{"compound": "ilmenite-type zinc metatitanate", "space_group": "R-3", "system": "ε_[0001] = +1%, uniaxial", "method": "HSE06", "strain averaged over the two transverse directions [%]": -0.205}
{"compound": "LaAu2CdGa2", "space_group": "P-3m1", "system": "ε_[0001] = -1.5%, uniaxial", "method": "r2SCAN", "strain averaged over the two transverse directions [%]": 0.396}
{"compound": "dizirconium silicide (Zr2Si)", "space_group": "I4/mcm", "system": "ε_[110] = +2.4%, uniaxial", "method": "r2SCAN", "strain averaged over the two transverse directions [%]": -0.527}
{"compound": "YRhH6", "space_group": "R-3m", "system": "ε_[0001] = -2%, uniaxial", "method": "HSE06", "strain averaged over the two transverse directions [%]": 0.418}
{"compound": "URe2", "space_group": "P63/mmc", "system": "ε_[0001] = +3%, uniaxial", "method": "r2SCAN", "strain averaged over the two transverse directions [%]": -1.107}
{"compound": "trigonal barium silicide", "space_group": "P-3m1", "system": "ε_[1-100] = -3%, uniaxial", "method": "r2SCAN", "strain averaged over the two transverse directions [%]": 0.910}
{"compound": "rutile VO2", "space_group": "P42/mnm", "system": "-1.5% uniaxial strain along [110]", "method": "r2SCAN", "strain averaged over the two transverse directions [%]": 0.230}
{"compound": "Mg2LaSmCu4", "space_group": "P-6m2", "system": "ε_[0001] = -0.5%, uniaxial", "method": "PBEsol", "strain averaged over the two transverse directions [%]": 0.189}
{"compound": "V2TiZr2N5", "space_group": "R3m", "system": "ε_[0001] = -0.75%, uniaxial", "method": "r2SCAN", "strain averaged over the two transverse directions [%]": 0.263}
{"compound": "BaPb3", "space_group": "R-3m", "system": "ε_[0001] = +2.25%, uniaxial", "method": "r2SCAN", "strain averaged over the two transverse directions [%]": -0.532}
{"compound": "Ta2VSnSe8", "space_group": "P3m1", "system": "ε_[11-20] = -3%, uniaxial", "method": "r²SCAN+rVV10", "strain averaged over the two transverse directions [%]": 0.797}
{"compound": "Pb3MgSe4", "space_group": "R-3m", "system": "ε_[1-100] = -0.75%, uniaxial", "method": "r2SCAN", "strain averaged over the two transverse directions [%]": 0.236}